{"formula": "NiAs-type CuSn", "sg": "P63/mmc", "xc": "r2SCAN", "G [GPa]": 42, "modulus of elasticity [GPa]": 109}
{"formula": "HoRh6Sb4", "sg": "P-6m2", "xc": "r2SCAN", "G [GPa]": 48, "modulus of elasticity [GPa]": 131}
{"formula": "Hf2Pd3Cu", "sg": "P4mm", "xc": "r2SCAN", "G [GPa]": 65, "modulus of elasticity [GPa]": 173}
{"formula": "Hf2PbC", "sg": "P63/mmc", "xc": "r2SCAN", "G [GPa]": 82, "modulus of elasticity [GPa]": 205}
{"formula": "Zn3MnFe8O16", "sg": "P-4m2", "xc": "r2SCAN+U", "G [GPa]": 72, "modulus of elasticity [GPa]": 192}
{"formula": "Cu2CoO3", "sg": "Pmmn", "xc": "r2SCAN", "G [GPa]": 48, "modulus of elasticity [GPa]": 126}
{"formula": "Nb2S", "sg": "C2/m", "xc": "r2SCAN", "G [GPa]": 62, "modulus of elasticity [GPa]": 161}
{"formula": "Y5CuPb3", "sg": "P63/mcm", "xc": "r2SCAN+rVV10", "G [GPa]": 41, "modulus of elasticity [GPa]": 101}
{"formula": "Ca3AlN", "sg": "Pm-3m", "xc": "r2SCAN", "G [GPa]": 39, "modulus of elasticity [GPa]": 95}
{"formula": "ScGe2 (scandium digermanide)", "sg": "Cmcm", "xc": "r2SCAN", "G [GPa]": 60, "modulus of elasticity [GPa]": 147}
{"formula": "GdIBr2", "sg": "C2/m", "xc": "r2SCAN+rVV10", "G [GPa]": 6, "modulus of elasticity [GPa]": 15}
{"formula": "Ta2Ni3Ru3", "sg": "Pmmm", "xc": "r2SCAN", "G [GPa]": 129, "modulus of elasticity [GPa]": 334}
{"formula": "Sr6Mn3FeO14", "sg": "Amm2", "xc": "r2SCAN", "G [GPa]": 88, "modulus of elasticity [GPa]": 220}
{"formula": "CaCoOTe", "sg": "P63mc", "xc": "r2SCAN+U", "G [GPa]": 26, "modulus of elasticity [GPa]": 67}
{"formula": "Pt4Zn3Al", "sg": "I4/mmm", "xc": "r2SCAN", "G [GPa]": 81, "modulus of elasticity [GPa]": 213}
{"formula": "Zr2CdAl", "sg": "P4/mmm", "xc": "r2SCAN", "G [GPa]": 37, "modulus of elasticity [GPa]": 99}
{"formula": "Sr3AlO4F", "sg": "I4/mcm", "xc": "r2SCAN", "G [GPa]": 61, "modulus of elasticity [GPa]": 153}
{"formula": "ReSi7O16", "sg": "P1", "xc": "r2SCAN", "G [GPa]": 32, "modulus of elasticity [GPa]": 63}
{"formula": "Ni4Sn3Si", "sg": "P21/m", "xc": "r2SCAN", "G [GPa]": 49, "modulus of elasticity [GPa]": 129}
{"formula": "Zr4AgN2", "sg": "Cmcm", "xc": "r2SCAN", "G [GPa]": 91, "modulus of elasticity [GPa]": 233}
{"formula": "Os3Pt", "sg": "I4/mmm", "xc": "r2SCAN", "G [GPa]": 239, "modulus of elasticity [GPa]": 595}
{"formula": "Ti3Si4", "sg": "Cmcm", "xc": "r2SCAN", "G [GPa]": 85, "modulus of elasticity [GPa]": 212}
{"formula": "ZnHf4N3", "sg": "P63/mmc", "xc": "r2SCAN", "G [GPa]": 116, "modulus of elasticity [GPa]": 292}
{"formula": "La3NiPt", "sg": "P21/m", "xc": "r2SCAN", "G [GPa]": 14, "modulus of elasticity [GPa]": 39}